DFT results

Al₃O₃N (amorphous), reaction Al-N + HCl → Al-Cl + H-N of one molecule with one Al-N bond, at one 1.87 Å bond picked for a low transition state, with the attacked Al bonded to 2 O and 2 N, and the leaving N to 4 Al at angles of 82°, 110° and 156° to the bond, before the molecule comes by r2SCAN+rVV10 (remark: a learned potential made the glass) => atoms-in-molecules (AIM) charge on the Al undergoing attack 2.45 e, net atomic charge of the leaving N from Bader analysis -2.39 e
Zr₂Al₂O₇ (amorphous), reaction Al-O + H2 → Al-H + H-O of one molecule with one Al-O bond, at one 1.86 Å bond picked for a low transition state, with the attacked Al bonded to 5 O, and the leaving O to 2 Al and 2 Zr at angles of 90°, 132° and 140° to the bond, in the product by r2SCAN+rVV10 (remark: a learned potential made the glass; other bonds change too) => atoms-in-molecules (AIM) charge on the Al undergoing attack 2.47 e, net atomic charge of the leaving O from Bader analysis -1.40 e, q_Bader(attacking H of the molecule) -0.68 e, partial charge (Bader) on the transferred H 0.58 e
amorphous LaAlO3, reaction Al-O + HCl → Al-Cl + H-O of one molecule with one Al-O bond, at one 1.74 Å bond picked for a low transition state and for a low product, with the attacked Al bonded to 4 O, and the leaving O to 2 Al and 1 La at angles of 121° and 143° to the bond, in the product by r2SCAN+rVV10 (remark: a learned potential made the glass; other bonds change too; the molecule splits at another bond first; the attacked bond doesn't fully break) => atoms-in-molecules (AIM) charge on the Al undergoing attack 2.48 e, net atomic charge of the leaving O from Bader analysis -1.57 e, Bader charge of the chlorine from the molecule -0.78 e, partial charge (Bader) on the transferred H 0.65 e